Computed values

An O atom (bonded to 4 Zr at 2.19 to 2.36 Å; 4.5 Å from the defect's centre; 5.4 Å into the amorphous ZrO2 from the other interface) at an O vacancy (charge +2; 5.6 Å into the amorphous ZrO2 from the interface) in a stack of bilayer of a-ZrO2 on top of a-Al2O3 was studied in hybrid DFT (HSE06) (remark: one small model of the interface; includes a wider rearrangement of the stack), where its ground-state intrinsic atomic orbital (IAO) charge on the oxygen atom equals -0.84 e.
thermal ALD of Cu on Cu(111) from Cu(dmap)2, then CH3CH2I, then H2 (doses: 10 Pa for 2 s then 100 Pa for 10 s then 100 Pa for 10 s, with 5 s purges, dmap: 1-dimethylamino-2-propoxide) was studied in a mean-field microkinetic model on RPBE//rev-vdW-DF2 (worse than guessing on published processes) (remark: this model missed its lab check; deposition by the precursor itself is probably false at low temperatures; the precursor already loosens a ligand as it lands; the model has no sink for the precursor's carbon, so any that stays limits growth; no growth of Cu; that may be false, as this functional puts deposition too far uphill), where its net number of Cu atoms deposited per unit area per cycle at 100 °C equals 0.00 atoms/nm², its net number of Cu atoms deposited per unit area per cycle at 200 °C equals 0.00 atoms/nm² and its net number of Cu atoms deposited per unit area per cycle at 300 °C equals -0.040 atoms/nm².
Within hybrid DFT (HSE06), Hf-site Zr neighboring Hf-site Sr in monoclinic hafnium oxide (P2_1/c) (charge -1, spin 1/2, about C1 symmetry, nucleus: Zr with 7 O at 1.94 to 2.29 Å, part of the defect, 3.84 Å from the atom with the most spin) (remark: the isotropic part is numerically unsure by about 3 MHz; the isotropic part lacks core polarization) is found to have an isotropic hyperfine parameter a for zirconium-91 of 0.09 MHz.
the reaction AlBrCl* → AlBr* + Cl* on Al-terminated D023-ZrAl3(110) was studied in harmonic transition-state theory on rev-vdW-DF2 (remark: this method missed its lab check on barriers), where its log10 of the rate constant of the forward reaction in s⁻¹ at 200 °C equals 9.5, its log10 of the rate constant of the forward reaction in s⁻¹ at 300 °C equals 10.0, its log10 of the rate constant of the forward reaction in s⁻¹ at 400 °C equals 10.4 and its log10(k_rev/s⁻¹) at 300 °C, per site at unit coverages equals 11.1.
Within r2SCAN+rVV10, the band of the symmetric C-H stretch of CH3 bonded to C (one mode per cell) at the reacting site before the step Et* → CH2=CH2* + H* (earlier: Et is adsorbed alone) on bare (0001)-oriented Ru (1.0 nm² cell) (remark: not checked against measurements) is found to have an out-of-plane IR intensity per cell of 15 km/mol.
A Zn atom (with a share of the trapped electrons; neighbours O at 1.92, 1.93 and 1.98 Å; nearest metal Ga at 2.32 Å; 4.32 Å from the defect) at interstitial H (charge -1; as a hydroxyl; nearest metals In at 2.6 Å, Ga at 2.8 Å, In at 2.9 Å, Ga at 3.0 Å and In at 3.1 Å) in amorphous In-Ga-Zn oxide (In:Ga:Zn = 2:3:1) was studied in DFT (r2SCAN) (remark: such values missed their lab check; a learned potential made the glass; metals trap two of the electrons, and in HSE06 such forms are almost never as stable as charge +1; includes a lasting rearrangement of the glass; the sign means little, as η is near 1), where its C_Q (e²qQ/h) of ⁶⁷Zn equals 8.7 MHz and its quadrupolar asymmetry parameter ηQ equals 0.92.
Within r2SCAN+rVV10, the reaction La-O + H2O → La-OH + H-O of one molecule with one La-O bond in La2Hf2O7 glass (at one 2.5 Å bond picked for a low product, with the attacked La bonded to 7 O, and the leaving O to 2 Hf and 1 La at angles of 105° and 108° to the bond) (remark: not checked against measurements; a learned potential made the glass; other bonds change too; the search is unsure in glasses with a metal; the energy may include a settling of the glass) is found to have a ΔE(free molecule + empty glass → pre-reaction complex) of -0.32 eV.
A Ga atom (bonded to 5 O; 3.72 Å from the defect) at an O vacancy holding one H (charge +1; as H on metal; the missing O was bonded to 1 In, 1 Ga and 1 Zn; nearest metals Ga at 1.9 Å, In at 2.2 Å, Zn at 2.2 Å, Ga at 3.4 Å and Ga at 3.6 Å) in a-InGaZnO (In:Ga:Zn = 1:4:1) was studied in DFT (r2SCAN) (remark: not checked against measurements; a learned potential made the glass; without the cell's charged background, about 0.2 eV higher per unit of positive charge; with the core hole its sign may differ), where its initial-state chemical shift of the Ga 1s binding energy from its mean in the defect-free film equals -0.13 eV and its initial-state chemical shift of the Ga 1s XPS binding energy from the same atom's defect-free value equals 0.12 eV.
A surface N atom (bonded to H and 2 Si; 0.4 Å below the adsorbate-free surface's top heavy atom; one of 2 alike) beside reacted SiH2(NHtBu)2 (split into C8H19N2Si (on N and Si), H (on Si) and 2 × H (on N)) on bare β-Si3N4(0001) (coverage 0.67 per nm²) was studied in HSE06 ΔSCF on r2SCAN+rVV10 geometries (remark: its lab check passed, but had no case like this; the surface is metastable, as it has a lower form; other products may be lower), where its BE(N 1s) relative to E_vac of the surface prior to adsorption (single-line experimental calibration) equals 402.89 eV and its nitrogen 1s core-electron binding energy shift (ΔCEBE) from the same level in the substrate equals 0.23 eV.
Interstitial Cu neighboring O-site N in sapphire (alumina) (charge -1, spin 1/2, about C1 symmetry, nucleus: O with 4 Al at 1.81 to 2.08 Å and 1 Cu at 2.29 Å, 2.08 Å from the atom with the most spin) was studied in PBEsol on HSE06 geometries (remark: this charge is never the stable one), where its isotropic part of the ¹⁷O hyperfine tensor equals -131 MHz, its anisotropic part b of the ¹⁷O hyperfine interaction (A∥ = a_iso + 2b) equals -11.0 MHz, its ¹⁷O quadrupole coupling constant equals 1.90 MHz and its net spin within the atom's Voronoi cell equals 0.081 electrons.
Within DD-PBE0 on HSE06 geometries, Hf-site Ga neighboring Hf-site Ga in ordered Hf0.5Zr0.5O2 (Pc) (polar orthorhombic phase, Hf and Zr in alternate (001) planes, charge -1, spin 1/2, about C1 symmetry, nucleus: Hf with 7 O at 2.04 to 2.31 Å, 3.6 Å from the atom with the most spin) (remark: this charge is never the stable one; the isotropic part lacks core polarization) is found to have an isotropic hyperfine coupling constant of ¹⁷⁷Hf of -7.39 MHz and a ¹⁷⁷Hf dipolar HFC A_dip (A∥ = A_iso + 2A_dip) of 0.61 MHz.
the aqueous cleavage of the Ti-O bond of Ti(OH)3-OTi(OH)3 (a cluster model of TiO2) by acid hydrolysis with H3O⁺ (no further explicit waters, etchant at 1 mol/L, hydrolysis) was studied in ωB97M-V/SMD//B3LYP-D4 (remark: this method missed its lab check; the metal has fewer neighbors than in many solids, so may react far more easily than its film; the metal may hold too few waters; with so few waters the barrier may be far off; ωB97M-V's barriers on metals are below measured ones; forms with a further bridge, which can be much lower, were left out), where its gas-phase electronic term ΔE‡_gas of the Gibbs energy of activation at 25 °C equals 77.2 kJ/mol, its continuum solvation term of the activation Gibbs energy ΔG‡ at 25 °C equals -10.7 kJ/mol, its ΔZPE‡ at 25 °C equals -13.8 kJ/mol, its thermal enthalpy contribution to ΔG‡ at 25 °C equals 0.0 kJ/mol and its entropy correction (-TΔS) to the Gibbs activation energy at 25 °C equals -0.3 kJ/mol.
the amorphous phase of Ru24W36N40 (melt-quenched) was studied in DFT-PBEsol (remark: a learned potential made the glass), where its closest Ru···Ru contact equals 2.52 Å, its d_min(Ru–W) equals 2.38 Å, its d_min(Ru–N) equals 1.91 Å, its closest W···W contact equals 2.61 Å, its d_min(W–N) equals 1.84 Å and its closest N···N contact equals 2.31 Å.
Within r2SCAN + defect scattering theory, the Al vacancy neighboring interstitial O in Al3V (vanadium trialuminide) (I4/mmm) (vacancy on the 2b Al site, D022 structure) (remark: not checked against measurements; only the initial slope, as a whole at.% may add far less; it's magnetic in only some functionals) is found to have a Tr(Δρ0)/(3c) (c → 0) of 371 μΩ cm per at.%, a dρ_0,a/dc (c → 0) of 420 μΩ cm per at.% and a dilute-limit defect resistivity per at.% for current along c of 271 μΩ cm per at.%.
A substitutional In impurity neighboring a substitutional Au impurity in diamond cubic silicon (charge +1, spin 1/2, about Cs symmetry, nucleus: Si with 3 Si at 2.34 to 2.35 Å and 1 Au at 2.40 Å, with the most spin) was studied in DD-PBE0 on HSE06 geometries (remark: the isotropic part lacks core polarization), where its A_iso(²⁹Si) equals -43.4 MHz and its axial component b of the ²⁹Si hyperfine tensor (A∥ = a + 2b) equals -23.8 MHz.
Within HSE06 on r2SCAN+rVV10 geometries, layered hexagonal (held flat) ZnO with Li on 16.7% of the cation sites and Y on 16.7% of the cation sites (stress-free, one quasi-random Zn32Li8Y8O48 cell) (remark: this method missed its lab check) is found to have a calculated energy gap (counting any defect levels) of 2.91 eV.
Within DFT (r2SCAN), the As vacancy neighboring As-site Si in ZB gallium arsenide (net spin 0 μB at charge 0 and 1 μB at charge -1) (remark: one charge is never the lowest (negative U); other motions may carry the capture; such barriers missed their lab check, and real ones can be far lower) is found to have a Marcus barrier height for hole trapping at the defect with charge -1 of 0.11 eV.
O-site S neighboring Si-site Hf in alpha-quartz silica (charge +1, spin 1/2, about C1 symmetry, nucleus: Si with 3 O at 1.60 Å and 1 S at 2.13 Å, 2.13 Å from the atom with the most spin) was studied in hybrid DFT (HSE06) (remark: the isotropic part lacks core polarization), where its ²⁹Si principal hyperfine coupling constant (smallest in magnitude) equals 25.6 MHz, its ²⁹Si hyperfine parameter A2 (principal values ordered by magnitude) equals 26.3 MHz and its largest-magnitude principal value of the ²⁹Si hyperfine tensor equals 27.5 MHz.
Within DLPNO-CCSD(T)/CBS//B3LYP-D4 plus ωB97M-V/SMD solvation, Si–O bond cleavage in SiF3-OSiH3 (a cluster model of SiO2) by H3PO4 in aqueous solution (1 further explicit water, etchant at 1 mol/L, an alternative to the lowest path found, associative path) (remark: this method missed its lab check) is found to have a largest free energy barrier at 25 °C measured from the reactants or any preceding minimum of 68.0 kJ/mol.
the surface reaction CH3CH* → CH3* + CH* on θ-phase CuAl2(101) (Al/Cu termination) was studied in rev-vdW-DF2 (remark: the surface itself rearranges), where its d(C–C) at the saddle point for the bond being cleaved equals 2.26 Å, its ν_imag of the transition state (magnitude, slab frozen) equals 319 cm^-1, its Bader charge on the adsorbate in the transition state (net) equals -1.47 e and its zero-point energy correction to the forward activation energy equals -0.07 eV.
La-site Si neighboring La-site Al in hexagonal lanthanum oxide (P-3m1) (charge -1, atom: Al with 4 O at 1.76 to 1.81 Å, part of the defect) was studied in DFT (r2SCAN), where its ground-state Bader charge of Al equals 2.45 e.
Oxygen trapped by the titanium vacancy in CNTi2 (I4_1/amd) (O next to 5 Ti, host C displaced off the lattice sites) was studied in DFT (r2SCAN), where its partial charge on oxygen from Bader analysis equals -1.36 e and its oxygen atomic volume V from Bader partitioning equals 11.5 Å³.
The Al vacancy neighboring Al-site Mg in rhombohedral perovskite lanthanum aluminate (charge -2) was studied in DFT (r2SCAN), where its Bader atomic charge at a single O site (distance to defect centre: 1.0 Å) equals -0.71 e, its average Bader charge of 2 O atoms 2.5 Å from the defect center (lower-valued of 2 types at that distance) equals -1.52 e, its net Bader charge of one oxygen atom located 2.5 Å from the center of the defect, for the higher-valued of 2 kinds of site there equals -0.82 e, its Bader atomic charge at a single La site (distance to defect centre: 2.6 Å) equals 2.14 e, its net Bader charge of one oxygen atom located 2.7 Å from the center of the defect, for the lower-valued of 2 kinds of site there equals -1.53 e and its mean Bader charge on the 2 O atoms in the higher-valued of 2 groups at 2.7 Å from the defect centre equals -1.46 e.
the reaction TiCpCl3* → TiCl3* + (Cp)* on Al-terminated γ-TiAl(110) precovered with 5.8 C2H5 per nm² (1.37 nm² cell) was studied in RPBE//rev-vdW-DF2 (remark: the surface itself rearranges; the layer rearranges into a higher form than its reference, and a lower one may exist; may include a further rebuilding of the surface; only an estimate, as no saddle converged; the reactant is unbound in this method, so this means little), where its energy barrier for the surface reaction from the adsorbed initial state equals 5.52 eV.
Within DFT (r2SCAN), ZnO (P63mc) (wurtzite structure, under a constant hydrostatic pressure of 8 GPa, in shear on (0001) along [1-100], other stresses relaxed, stress and strain counted from the hydrostatic state) is found to have a volumetric strain at a shear strain of 21% of -2.4 %, a volumetric strain at a shear strain of 24.5% of -3.3 %, a volumetric strain at a shear strain of 28% of -4.3 %, a volumetric strain at a shear strain of 31.5% of -5.4 %, a volumetric strain at a shear strain of 33.2% of -6.0 % and a volumetric strain at a shear strain of 35% of -6.6 %.
Within HSE06 on r2SCAN geometries, an O atom (bonded to 3 In and 1 Zn at 1.97 to 2.39 Å) in a-InGaZnO (In:Ga:Zn = 3:2:1) (defect-free, quenched sample 8) (remark: such values missed their lab check; a learned potential made the glass; the sign means little, as η is near 1) is found to have a ¹⁷O quadrupolar coupling constant C_Q of -2.10 MHz.
the fourth intermediate in the aqueous cleavage of the B-N bond of B(NH2)2-NHB(NH2)2 (a cluster model of boron nitride) by acid hydrolysis with H3O⁺ (3 further explicit waters, etchant at 1 mol/L, associative path; at this point: adduct) was studied in B3LYP-D4/C-PCM, where its boron–nitrogen separation along the bond to the leaving group equals 1.602 Å, its new-bond length d(B–O) equals 1.408 Å and its entering group–reaction centre–leaving group bond angle equals 107 °.
Within PBEsol ΔSCF on r2SCAN+rVV10 geometries, an N atom (in FN; bonded to F, and to Pt of the surface) of reacted NF3 (split into FN (on Pt) and 2 × F (on Pt)) on adsorbate-free Pt (111) facet (coverage 0.94 per nm²) (remark: not checked against measurements; other products may be lower) is found to have a shift in N 1s core ionisation energy (binding energy plus adsorbate-free surface work function) relative to nitrogen attached to 3 F in NF3 gas of -9.80 eV.
Interstitial Na in rock-salt magnesium oxide (charge +1, no free-carrier scattering, 1e20 defects/cm³) was studied in HSE06 (partly with r2SCAN force constants) + T-matrix and Boltzmann transport (remark: the same calculation in r2SCAN missed its lab check on dopants that give free carriers; the defect's scattering is probably a little low; may not be converged in the phonon mesh), where its κ_lat at 300 K with boundary scattering (L = 20 nm) equals 14.6 W/m-K, its κ_lat at 300 K with boundary scattering (L = 100 nm) equals 21.4 W/m-K and its κ_lat at 300 K with boundary scattering (L = 1000 nm) equals 27.4 W/m-K.
COOH(a) → CO(a) + OH(a), HfN(100), Hf/N termination was studied in optB88-vdW//rev-vdW-DF2 (remark: not checked against measurements), where its surface reaction energy ΔE, each adsorbate in its own cell equals -0.75 eV.
Within harmonic transition-state theory on rev-vdW-DF2, the dissociation of adsorbed HCHO into adsorbed CH2 and O on I-precovered Mo(110) (6.2 I atoms per nm²) (1.12 nm² cell) (remark: this method missed its lab check on clean surfaces' barriers) is found to have a log10 of the rate constant of the forward reaction in s⁻¹ at 200 °C of 10.1, a log10 of the rate constant of the forward reaction in s⁻¹ at 300 °C of 10.7, a log10 of the rate constant of the forward reaction in s⁻¹ at 400 °C of 11.1 and a log10(k_rev/s⁻¹) at 300 °C, per site at unit coverages of -5.8.
Within HSE06 ΔSCF, a Si atom (bonded to 4 O at 1.57 to 1.74 Å; 2.3 Å from the defect's centre; 2.3 Å into the amorphous SiO2 from the interface) at interstitial H (charge +1; 1.2 Å into the amorphous SiO2 from the interface) in a stack of SiO2 on strained Si0.75Ge0.25(110) lattice-matched in plane to Si (remark: atoms' shifts narrowly missed their lab check; one small model of the interface; the frozen core made Si's shifts 12% too large in test molecules; includes this model's interface dipole) is found to have a Si 2p XPS peak shift towards higher binding energy from the mean peak position inside defect-free Si0.75Ge0.25 of 4.84 eV.